| formula | symmetry | case | measured | method | result |
|---|---|---|---|---|---|
| CuInSn2O6 | R3, #146 | - | - | AM05 | calculated band gap E_g 0.00 eV |
| LiOsPb2O6 | Fm-3m, #225 | - | - | PBE | lowest optical phonon frequency at Γ (imaginary shown as negative) -143.6 cm-1 |
| AgNiSn | I4/mmm, #139 | - | - | PET-OMat-S (machine-learned potential) | volume per atom 17.2 Å3/atom |
| rutile HfO2 | P42/mnm | at 6 GPa | HfO2 (phase not stated) at ambient pressure: band gap = 5.8 eV | GW (G₀W₀@PBE) | calculated band gap E_g 5.55 eV |